{"compound": "Si (silicon)", "system": "interstitial ruthenium, charge -1, spin 1/2, about D2d symmetry, nucleus: Si with 4 Si at 2.31 to 2.38 Å and 1 Ru at 2.44 Å, 2.44 Å from the atom with the most spin, mean of 4 alike", "method": "r²SCAN on HSE06 geometries", "net spin on the atom (in its Voronoi cell) [electrons]": 0.067}
{"compound": "4H-silicon carbide", "system": "chlorine substitutional on carbon, 4H polytype, charge +2, spin 1/2, on the hexagonal site of C, about Cs symmetry, nucleus: Si with 4 C at 1.87 to 1.90 Å, 3.15 Å from the atom with the most spin, mean of 2 alike", "method": "r²SCAN on HSE06 geometries", "net spin on the atom (in its Voronoi cell) [electrons]": 0.014}